crystal & space group & case & experiment & method & remark & result \\
\hline
Mg3MnO4 & I4/mmm & (100)-oriented surface, 8.5 Å film & - & r2SCAN+rVV10 & not the ground state; doubtful: it includes the strain energy of another functional's geometry & surface energy σ 1.13 J m⁻² \\
As3Ru & P-1 & - & - & N12-SX & - & computed minimum direct energy gap 1.657 eV \\
2H-CSi & P63mc & - & - & HLE16 & - & median energy of optical transitions 7.794 eV \\
Ca6O8Ta & I4/mmm & substitutional P impurity at the O site (6-fold site), 1 in 16 & - & HISS & - & electronic density of states near the Fermi level (within about 0.4 eV) 0.240 states/eV per atom \\
Ca2HfIr3 & P63/mmc & (10-10)-oriented surface, 4.9 Å film & - & vdW-DF-C09 & - & electronic density of states near the Fermi level (within about 0.2 eV) 0.782 states/eV per atom \\
In2Mg3O8Sn & Cm & - & - & HISS & - & computed maximum gap around the Fermi energy 3.938 eV; computed energy of the lowest unoccupied state relative to the highest occupied state 3.938 eV \\
Cd2GaLiSe4 & I-42m & - & - & HSE06 & - & electron effective mass m* 0.17 m_0 \\
Al4As7Ga4Sb & Cm & neutral missing As atom (site 3 of 7), 32-atom cell & - & HSE06 & doubtful & net spin magnetic moment per cell 0.500 μ_B; largest atomic spin magnetic moment 0.052 μ_B \\
NbNi3 & P63/mmc & (10-10)-oriented surface, 8.8 Å film & - & r2SCAN & - & vacuum work function 4.49 eV \\
BaC2Mn2 & I4/mmm & (101)-oriented surface, 10.2 Å film & - & PBEsol & - & surface energy σ 1.71 J m⁻² \\
AlAs3Ga2 & Cc & - & - & LDA & - & computed minimum direct energy gap 0.755 eV \\
HgSe & Pmn21 & - & HgSe (F-43m): band gap = 0.0 eV (zero-gap material) & PBEsol+D3(BJ) & - & computed minimum direct energy gap 0.311 eV \\
CuS2 & R-3m & - & - & PET-OMAD-S (machine-learned potential) & - & ΔHf -0.16 eV atom⁻¹ \\
C2HfNZr2 & P3m1 & neutral O interstitial, 24-atom cell & - & HSE06 & - & electronic density of states near the Fermi level (within about 0.4 eV) 0.119 states/eV per atom \\
Hg2S4SeZn3 & I-4m2 & (100)-oriented surface, 3.9 Å film & - & HSE06 & - & surface energy σ 0.24 J m⁻² \\
CuScSeSrTe2 & Cmcm & neutral Cu on the Se site, 36-atom cell & - & r2SCAN & doubtful & net spin magnetic moment per cell 0.249 μ_B; largest atomic spin magnetic moment 0.027 μ_B \\
CuC4N2H4Cl2 & C2/m & - & - & LDA & - & magnetic moment 0.08 Bohr magnetons per atom \\
AlMg2NaS4 & I-42m & neutral missing Na atom, 64-atom cell & - & HSE06 & - & computed maximum gap around the Fermi energy 3.906 eV; net spin magnetic moment per cell 1 μ_B; largest atomic spin magnetic moment 0.144 μ_B \\
TiAl2 & I41/amd & (001) surface, 6.0 Å film & - & PET-MAD-S 1.6 (machine-learned potential) & - & surface energy σ 1.71 J m⁻² \\
HfNbS6Sn & P312 & - & - & r2SCAN+D3(BJ) & - & ΔHf -1.17 eV atom⁻¹ \\
Al2HfTi2 & P4/mbm & (100)-oriented surface, 14.7 Å film & - & optB88-vdW & - & computed energy gap 0.00 eV \\
Bi2GeSe5Sn & Cm & (010)-oriented surface, 8.7 Å film & - & optB86b-vdW & - & E_vac − E_CBM 4.46 eV \\
CrMo2NPt & P4/mmm & neutral Cr on the Mo site, 30-atom cell & - & r2SCAN & doubtful & average outward displacement of the defect's nearest neighbors -0.074 Å; largest displacement of a host atom 0.074 Å \\
GeScTb & I4/mmm & (100)-oriented surface, 8.4 Å film & - & PBEsol & - & surface energy σ 1.33 J m⁻² \\
AuBiCuSn & P3m1 & (11-20)-oriented surface, 8.7 Å film & - & LDA & - & electronic density of states near the Fermi level (within about 0.2 eV) 0.453 states/eV per atom \\
Ni6AuAg3In2 & P3m1 & neutral Ni vacancy (next to 2 Ag, 1 Au, 3 In and 4 Ni), 36-atom cell & - & r2SCAN & - & average outward displacement of the defect's nearest neighbors -0.037 Å; largest displacement of a host atom 0.169 Å \\
BCo3Sn & Pm-3m & - & - & r2SCAN & - & lattice parameter along the a axis 3.827 Å \\
LaPt2Zn2 & P2/m & substitutional Ag impurity at the Zn site, 1 in 12 & - & PBEsol & - & electronic density of states near the Fermi level (within about 0.4 eV) 0.468 states/eV per atom \\
RhRu5 & C2/m & (100)-oriented surface, 14.1 Å film & - & TM & doubtful: it includes the strain energy of another functional's geometry & surface energy σ 3.62 J m⁻² \\
GaAlO3 & R3c & - & - & MACE-MPA-0 (machine-learned potential) & - & compression modulus 219 GPa \\
O4TaTi & P2/c & (010)-oriented surface, 11.3 Å film & - & r2SCAN & - & IP 4.23 eV \\
ZrTaC2 & P3m1 & neutral Zr vacancy (site 3 of 3), 36-atom cell, from the pure elements & - & BEEF-vdW & doubtful: it includes the strain energy of another functional's geometry & E_f 7.36 eV \\